Task: estimate the HSE06 result for Sc2SeTe2 (R-3m).
Answer: calculated min. direct gap 1.751 eV